Simulation summary

Formula & Space group & System & Theory & Remark & Result \\
\hline
IrAsTe & Pca2$_{1}$ & -2.25% [010] uniaxial strain & DFT-HSE06 & - & onset of the high-absorption region (α ≥ 10/μm) 2.482 eV; spectral reflectance at 589 nm 39.27 %; real part of the complex refractive index at 589 nm 4.355; extinction coefficient at 589 nm 0.077; real part of the complex refractive index at 193 nm 2.130; extinction coefficient at 193 nm 2.601 \\
zircon-type YVO$_{4}$ & - & under biaxial strain of +2% in the (100) plane, other dimensions fixed & SCAN+rVV10 & - & hole conductivity effective mass (directional harmonic mean) 4.358 m₀ \\
Y$_{2}$ScHf$_{3}$Ir$_{6}$ & Immm & - & rVV10+SOC & - & density of states N(E) averaged over approximately E$_{F}$ ± 0.4 eV 0.673 states/eV per atom \\
tetragonal perovskite KNbO$_{3}$ & - & +1.8% shear deformation between [110] and [001] & DFT-r2SCAN & doubtful & hole conductivity effective mass (directional harmonic mean) 1.502 m₀ \\
MgZrGa$_{6}$ & Cm & - & DFT-PBEsol & - & V/N 17.0 Å3/atom \\
Ga$_{7}$AlTe$_{8}$ & P3m1 & - & rVV10 & - & c$_{44}$ 8.96 GPa; isotropic Poisson ratio (VRH) 0.260 \\
A-Gd$_{2}$O$_{3}$ & - & +5.4% shear deformation between [11$\bar{2}$0] and [1$\bar{1}$00] & HLE17 & - & net magnetic moment μ 2.80 μ_B/atom \\
BaRuPtO$_{6}$ & P$\bar{3}$1c & - & TM & - & computed band-gap energy 0.00 eV \\